formula, symmetry, system, functional, remark, result
NaYSeTe, "I2₁2₁2₁, orthorhombic", "+1.6% biaxial strain in the (001) plane, other dimensions held", r2SCAN, -, total energy per atom referenced to zero strain 3.932 meV atom⁻¹; mean in-plane stress σ_∥ (positive = tensile) 1.114 GPa
InGe₂Te₃, "P3̄m1, trigonal", -, HSE06, -, electronic density of states near the Fermi level (within about 0.2 eV) 0.267 states/eV per atom
HfNbSi₂C₄, "P3m1, trigonal", -0.75% biaxial strain in the (0001) plane, PBEsol+DMFT, -, calculated bandgap 0.00 eV
SnGe3, R3m, +0.5% biaxial strain in the (0001) plane, SevenNet-l3i5 (machine-learned potential), -, average volume per atom 26.5 A^3/atom
Pb₂SO, "Pmc2₁, orthorhombic", -, LDA, doubtful: it includes the strain energy of another functional's geometry, formation energy from the elements -0.76 eV atom⁻¹
Zn₃CdSTe₃, "Cm, monoclinic", -, PBEsol, -, formation energy from the elements -0.46 eV atom⁻¹
NaTlCaS₂, "C2/m, monoclinic", -, r2SCAN+SOC, -, formation energy from the elements -1.36 eV atom⁻¹
InTiPt₆, "P4/mmm, tetragonal", -, r2SCAN-L, -, average volume per atom 16.0 A^3/atom
Sn₄CGe₃, "P4̄m2, tetragonal", -, HSE12, -, average volume per atom 24.9 A^3/atom
SbInSe₂, "R3̄m, rhombohedral", -, mTASK, -, calculated bandgap 0.00 eV
Ca₂CdSO₆, "R3̄, rhombohedral", -, PBEsol, -, hole effective mass (harmonic mean over directions) 2.429 m₀; G_H 38.94 GPa; VRH-averaged elastic modulus E 106.9 GPa; Hill-averaged Poisson ratio 0.373; aggregate compressional wave velocity V_P 6.316 km s⁻¹
KGeP, P3m1, -, PBEsol, doubtful, static dielectric constant ε_0 12.6
In₂GaAl₂As₅, "I4̄m2, tetragonal", -, PBEsol, -, hole effective mass (harmonic mean over directions) 0.093 m₀; G_H 33.88 GPa; VRH-averaged elastic modulus E 86.47 GPa; elastic stiffness constant C11 116.8 GPa; elastic stiffness constant C12 27.47 GPa
CrRh₂, "Immm, orthorhombic", on the lattice of MoRh2, PBEsol, -, frequency of the lowest Γ-point optical mode (negative values denote imaginary frequencies) 120.0 cm-1
LaCoAl₅, "P4/mmm, tetragonal", at 4.5 GPa, AM05, -, average volume per atom 17.3 A^3/atom
Ba₂SiS₄, "P2₁/m, monoclinic", -, PBEsol, -, mean high-frequency relative permittivity 5.079; orientationally averaged refractive index in the long-wavelength limit 2.254